DFT results

Ta4Pt [C2/m]
functional: DFT (PBEsol)
volume: 17.0 Å³ per atom

HfZn3 [Pm-3m]
functional: DFT (PBEsol)
volume: 15.7 Å³ per atom

ordered Mg0.5Zn0.5O [P4/mmm]
functional: SCAN+rVV10
volume: 9.4 Å³ per atom

SrNiZnAl2 [I4mm]
functional: DFT (PBEsol)
volume: 18.8 Å³ per atom

YCuOS [P4/nmm]
functional: LDA+U
volume: 14.3 Å³ per atom

MgLa2Al7 [P-4m2]
functional: PET-OMat-S (machine-learned potential)
volume: 21.9 Å³ per atom

Sr2Sc [R-3m]
functional: hybrid DFT (HSE06)
volume: 42.7 Å³ per atom

ScAlN2 [P4/mmm]
functional: vdW-DF3-opt1
volume: 10.0 Å³ per atom

Cu4SnPbTe6 [Cm]
functional: vdW-DF2
volume: 33.5 Å³ per atom

SbTe2 [C2/m]
functional: DFT (LDA)
volume: 31.0 Å³ per atom

Ba3AlO [Pm-3m]
functional: DFT (LDA)
volume: 30.6 Å³ per atom

Y3LiNiCuAl3 [P-6]
functional: PET-OMat-S (machine-learned potential)
volume: 19.5 Å³ per atom